According to r2SCAN-D4//ωB97X-D3(BJ), an intermediate of the gas-phase ligand exchange Ir(CH2CHCHCH2)Cp + AlCl3 → Ir(CH2CHCHCH2)Cl + AlCpCl2 (S = 0, new bonds formed and old bonds not yet broken) (remark: not checked against measurements) has a relative enthalpy at 298 K (vs. separated reactants) of -11.6 kJ/mol.
At the r2SCAN-D4//ωB97X-D3(BJ) level, the reactant complex of the gas-phase ligand exchange Ti(N(CH3)2)2Cl2 + SiH3N(CH3)2 → Ti(N(CH3)2)3Cl + SiH3Cl (singlet) (remark: not checked against measurements) shows a relative enthalpy at 298 K (vs. separated reactants) of -24.1 kJ/mol.